Calculated properties

reduced-density amorphous InGaZnO4 (ρ = 5.24 g cm⁻³), In atom (neighbours O at 2.07, 2.11, 2.12, 2.15 and 2.17 Å; nearest metal In at 3.24 Å; 4.57 Å from the defect) at an O vacancy holding one H (charge 0; as H on metal; the missing O was bonded to 2 In, 1 Ga and 1 Zn; nearest metals Zn at 1.7 Å, Ga at 1.9 Å, In at 2.3 Å, In at 2.6 Å and In at 3.9 Å) by LAK on r2SCAN geometries (remark: a learned potential made the glass; this form is never the stable one in HSE06) => s-orbital spin population in the atom's PAW sphere 0.003 electrons, atomic p spin population (PAW sphere) 0.002 electrons, d spin density integrated over the atom's PAW sphere 0.001 electrons
amorphous 1:2:1 indium-gallium-zinc oxide, Ga atom (neighbours O at 1.94, 1.94, 2.00 and 2.09 Å; nearest metal Zn at 2.90 Å; 1.97 Å from the defect) with the most spin in its sphere at an O vacancy with two H 2.4 and 2.7 Å away (charge +1; as H2; the missing O was bonded to 1 In, 1 Ga and 1 Zn; the metals nearest to the vacant site are Ga at 2.0 Å, Zn at 2.0 Å, In at 2.9 Å, Ga at 3.1 Å and Ga at 3.2 Å) by r2SCAN (remark: a learned potential made the glass; this form is never the stable one in HSE06) => s-orbital spin population in the atom's PAW sphere 0.106 electrons, atomic p spin population (PAW sphere) 0.108 electrons, d spin density integrated over the atom's PAW sphere 0.007 electrons
amorphous 1:1:4 indium-gallium-zinc oxide, In atom (neighbours O at 2.10, 2.11, 2.12, 2.18 and 2.19 Å; nearest metal Zn at 3.03 Å; 5.19 Å from the defect) at an O vacancy with one H 2.5 Å away (charge 0; as H on metal; the missing O was bonded to 1 In, 1 Ga and 2 Zn; the metals nearest to the vacant site are Ga at 1.8 Å, Zn at 2.1 Å, In at 2.4 Å, Zn at 2.5 Å and Ga at 3.3 Å) by HSE06 on r2SCAN geometries (remark: a learned potential made the glass; this form is never the stable one in HSE06) => s-orbital spin population in the atom's PAW sphere 0.001 electrons, atomic p spin population (PAW sphere) 0.001 electrons, d spin density integrated over the atom's PAW sphere 0.000 electrons
amorphous 1:4:1 indium-gallium-zinc oxide, O atom (neighbours Ga at 1.83 Å (which has 4 O), Ga at 1.86 Å (3 O), Ga at 1.89 Å (4 O); 4.01 Å from the defect) at an O vacancy holding one H (charge 0; as H on metal; the missing O was bonded to 1 In, 1 Ga and 1 Zn; nearest metals Zn at 2.3 Å, Ga at 2.4 Å, In at 2.6 Å, Ga at 2.9 Å and Zn at 3.1 Å) by HSE06 on r2SCAN geometries (remark: a learned potential made the glass; this form is never the stable one in HSE06) => s-orbital spin population in the atom's PAW sphere 0.007 electrons, atomic p spin population (PAW sphere) 0.063 electrons